gas-phase ion-pair formation e⁻ + AlMe3(PH3) → AlMe3⁻ + PH3⁺ + e⁻ by PBE0-D3(BJ)//ωB97X-D3(BJ) (remark: not checked against measurements) → thermodynamic threshold (T = 0 K) 10.19 eV